Computed values

amorphous Ga-Zn-O with Ga:Zn = 1:2, Zn atom (bonded to 4 O; to 5 O without the defect; 3.80 Å from the defect) at an O vacancy (charge +2; the missing O was bonded to 2 Ga and 2 Zn; nearest metals Zn at 1.6 Å, Zn at 2.1 Å, Ga at 2.4 Å, Ga at 2.9 Å and Zn at 3.1 Å) by HSE06 on r2SCAN geometries (remark: such values missed their lab check; a learned potential made the glass; includes a lasting rearrangement of the glass) => C_Q(⁶⁷Zn) -24.4 MHz